Simulation summary

crystal & space group & system & theory & remark & result & observed \\
\hline
monoclinic SnO2 & No. 12 & in the PbO2 lattice & r2SCAN & - & average nearest-neighbor distance ⟨dNN⟩ 2.123 Å; ⟨d⟩ from the Sn site to its 6 NNs 2.162 Å & - \\
ZrTiSnS6 & R-3 & R-3 order with 0% unlike pairs & PET-OMAD-S+D3(BJ) (machine-learned potential) & doubtful: it relaxed to a cell whose proportions differ from the given one's by over 8% & V/N 20 Å3/atom & - \\
LuFe2O4 & R-3m & - & SOGGA11 & - & D(E) averaged from about 0.2 eV below to about 0.2 eV above EF 0.508 states/eV per atom; spin polarization P close to the Fermi level -92.18 %; maximum atom-resolved spin moment 3.850 μ_B & - \\
α-MnMoO4-type VCrO4 & No. 12 & at p = 4.5 GPa & LDA+U & - & maximum atom-resolved spin moment 2.715 μ_B & VCrO4 (VCrO4 type, Cmcm) at ambient pressure: ordered moment = 2.1 μB (for Cr, neutron diffraction) \\
ZrSi5N8 & I-4 & - & evGW0@r2SCAN & - & calculated lowest direct bandgap 5.006 eV & - \\
Zr2MoAg & P4/mmm & - & PBEsol & - & D(E) averaged from about 0.2 eV below to about 0.2 eV above EF 0.846 states/eV per atom; Fermi-surface average of vF 3.791 10⁵ m/s & - \\
tetragonal ScLa2O2 & No. 139 & - & LDA & doubtful: it relaxed to a cell whose proportions differ from the given one's by over 8% & D(E) averaged from about 0.2 eV below to about 0.2 eV above EF 1.798 states/eV per atom & - \\
trigonal ZnCuTe2 & No. 156 & - & SOGGA & - & V/N 26 Å3/atom & - \\
triclinic BiAg6SbTe4Se4 & No. 1 & - & PET-MAD-S 1.6 (machine-learned potential) & - & G_Hill 7.42 GPa; Hill-averaged Young's modulus 20.63 GPa; Voigt-Reuss-Hill Poisson ratio ν_VRH 0.389; aggregate compressional wave velocity VP 2.590 km s⁻¹; aggregate shear-wave velocity VS 1.102 km s⁻¹; Debye temperature from elastic constants 118.5 K & - \\
tetragonal ordered In0.5Al0.5Ag3 & No. 123 & - & PBEsol & - & wavenumber of the lowest-lying optical phonon at the Brillouin zone centre (negative if imaginary) 72.50 cm⁻¹ & - \\
tetragonal Pt2CoW & No. 139 & ferromagnetically ordered & PBEsol & - & unit-cell parameter a 3.769 Å; c lattice constant 7.788 Å; ρ 19.00 g/cm^3; average nearest-neighbor distance ⟨dNN⟩ 2.665 Å & - \\
monoclinic Nb2O5 & No. 12 & applied [001]–[010] shear of +3% & HSE06+BSE & - & binding energy of the lowest Q = 0 exciton 0.666 eV; lowest dipole-allowed exciton energy 3.586 eV; refractive index at 589 nm including excitonic effects 2.209 & unstrained Nb2O5 (B, C2/c): refractive index = 2.64 (at 632.8 nm) \\
ScBi3Se4Te2 & Cm & - & PET-OMat-S+D3(BJ) (machine-learned potential) & - & bulk modulus 36 GPa & - \\
Al6Se5S & P3m1 & +1.5% biaxial strain in the (0001) plane & r2SCAN+D3(BJ) & - & me* 0.47 mₑ & - \\
monoclinic GeCl3F3Si & No. 12 & at p = 3 GPa & r2SCAN+D3(BJ) & - & me* 0.75 mₑ & - \\
monoclinic Sc4As2Se3 & No. 12 & - & SevenNet-0 (machine-learned potential) & - & V/N 23 Å3/atom & - \\